DFT results

cubic Y2O3 (Ia-3), Ge on Y's site next to Ge on Y's site, charge -2, on the Y site with 6 O at 2.25 to 2.33 Å and the Y site with 6 O at 2.28 Å, atom: Ge with 3 O at 1.91 to 2.03 Å, part of the defect; HSE06 ΔSCF on r²SCAN geometries (remark: such values missed their lab check); Ge 2p core-level shift with respect to Ge_Y in the +1 charge state -2.20 eV
diamond-cubic Ge (Fd-3m), B on Ge's site next to interstitial Li, at the measured lattice, charge 0, atom: Ge with 1 B at 2.19 Å, 3 Ge at 2.47 to 2.54 Å and 1 Li at 2.64 Å, 2.2 Å from the defect; r²SCAN ΔSCF (remark: such values missed their lab check; one k-point can split like atoms by about 0.3 eV); Ge 2p core-level shift relative to the perfect crystal 0.03 eV; initial-state term of ΔE_B(Ge 2p) (defective minus perfect crystal) 0.01 eV; final-state relaxation contribution to the Ge 2p BE shift from the perfect-lattice value 0.02 eV
pseudomorphic Si0.5Ge0.5 on Si(001), Ge atom (bonded to 4 Si at 2.38 to 2.40 Å; 3.9 Å from the defect's centre; 0.7 Å into the Si0.5Ge0.5 from the interface) at a Si vacancy (charge 0; 2.0 Å into the Si from the interface) in a stack; PBEsol ΔSCF on HSE06 geometries (remark: atoms' shifts narrowly missed their lab check; one small model of the interface); ΔE_B(Ge 2p) relative to the same atom in the defect-free system -0.12 eV; initial-state component of the Ge 2p CLS vs. the same atom in the defect-free cell -0.06 eV; final-state contribution to the Ge 2p core-level shift relative to the same atom without the defect -0.06 eV
rutile germanium dioxide (P42/mnm), O vacancy next to Ga incorporated on the Ge sublattice, charge -1, atom: Ge with 5 O at 1.91 to 1.95 Å, 1.8 Å from the defect; HSE06 ΔSCF on r²SCAN geometries (remark: such values missed their lab check); Ge 2p core-level shift relative to the perfect crystal -1.09 eV
GeO2/Ge(001) stack, Ge atom (bonded to 1 O at 1.82 Å and 2 Ge at 2.44 to 2.47 Å; 2.0 Å from the defect's centre; 0.8 Å into the Ge from the interface) at interstitial H (charge -1; 1.0 Å into the amorphous GeO2 from the interface) in a stack; PBEsol ΔSCF on HSE06 geometries (remark: atoms' shifts narrowly missed their lab check; one small model of the interface; includes a wider rearrangement of the stack; atoms move off their sites; the H stays a proton, with its electrons on the stack's own atoms); ΔE_B(Ge 2p) relative to the same atom in the defect-free system -1.46 eV; initial-state component of the Ge 2p CLS vs. the same atom in the defect-free cell -1.15 eV; final-state contribution to the Ge 2p core-level shift relative to the same atom without the defect -0.31 eV
4H-SiC (P63mc), F on C's site next to Ge on Si's site, 4H polytype, charge -1, on the C site with 4 Si at 1.88 to 1.90 Å and the Si site with 4 C at 1.88 to 1.89 Å, atom: Ge with 3 C at 1.95 to 2.06 Å and 1 F at 2.48 Å, part of the defect; r²SCAN ΔSCF (remark: such values missed their lab check); Ge 2p core-level shift with respect to Ge_Si in the 0 charge state -0.92 eV; initial-state contribution to the Ge 2p core-level shift relative to substitutional Ge on the Si site in charge state 0 -0.62 eV; final-state relaxation contribution to the Ge 2p BE shift (reference: Ge on the Si sublattice at charge 0) -0.30 eV
wurtzite GaN (P63mc), As on N's site next to Ge on Ga's site, charge +1, atom: Ge with 3 N at 1.88 Å and 1 As at 2.24 Å, part of the defect; HSE06 ΔSCF on r²SCAN geometries (remark: such values missed their lab check); Ge 2p core-level shift with respect to Ge_Ga in the +1 charge state -0.37 eV
SiO2 on (001)-oriented Si0.75Ge0.25 strained to match the silicon lattice, Ge atom (bonded to 3 Si at 2.34 to 2.38 Å and 1 Ge at 2.42 Å; 2.4 Å from the defect's centre; 4.8 Å into the Si0.75Ge0.25 from the interface) at a Si vacancy (charge -1; spin moment 1 μB; 3.4 Å into the Si0.75Ge0.25 from the interface) in a stack; HSE06 ΔSCF (remark: atoms' shifts narrowly missed their lab check; one small model of the interface; the alloy is an ordered stand-in; the mean of any spin-split line; atoms move off their sites; a bond of the stack has broken; the defect has rebonded away from its first site); ΔBE(Ge 2p) vs. the interior average of defect-free Si0.75Ge0.25 -0.51 eV
zinc-blende SiGe (F-43m), B on Si's site next to Sb on Si's site, an ordered alloy, charge 0, atom: Ge with 1 B at 2.12 Å, 2 Si at 2.42 Å and 1 Sb at 2.64 Å, 2.1 Å from the defect; HSE06 ΔSCF on r²SCAN geometries (remark: such values missed their lab check; one k-point can split like atoms by about 0.3 eV); Ge 2p core-level shift relative to the perfect crystal 0.18 eV
hexagonal lanthanum oxide (P-3m1), O vacancy next to Ge incorporated on the La sublattice, charge +1, on the O site with 4 La at 2.37 to 2.45 Å, atom: Ge with 3 O at 1.90 to 1.92 Å, part of the defect; r²SCAN ΔSCF (remark: such values missed their lab check); Ge 2p core-level shift with respect to Ge_La in the +1 charge state -1.05 eV; initial-state contribution to the Ge 2p core-level shift relative to substitutional Ge on the La site in charge state +1 -0.77 eV; final-state relaxation contribution to the Ge 2p BE shift (reference: Ge on the La sublattice at charge +1) -0.28 eV
SiO2 on (001)-oriented Si0.5Ge0.5 strained to match the silicon lattice, Ge atom (bonded to 2 Si at 2.41 to 2.58 Å and 2 Ge at 2.45 to 2.46 Å; 4.2 Å from the defect's centre; 7.7 Å into the Si0.5Ge0.5 from the other interface) at interstitial H (charge -1; 7.9 Å into the Si0.5Ge0.5 from the interface) in a stack; PBEsol ΔSCF on HSE06 geometries (remark: atoms' shifts narrowly missed their lab check; one small model of the interface; the alloy is an ordered stand-in); ΔBE(Ge 2p) vs. the interior average of defect-free Si0.5Ge0.5 -0.60 eV; initial-state (IS) core-level shift ΔE_IS of Ge 2p, with the mean binding energy inside the defect-free Si0.5Ge0.5 taken as zero -0.57 eV; core-hole screening term in the germanium 2p photoemission shift from the mean line inside the Si0.5Ge0.5 before the defect is introduced -0.03 eV
α-alumina (R-3c), Ge incorporated on the Al sublattice next to Cl incorporated on the O sublattice, charge -2, atom: Ge with 3 O at 2.05 to 2.11 Å, 1 Al at 2.46 Å and 1 Cl at 2.65 Å, part of the defect; PBEsol ΔSCF on r²SCAN geometries (remark: such values missed their lab check); Ge 2p core-level shift with respect to Ge_Al in the +1 charge state -5.53 eV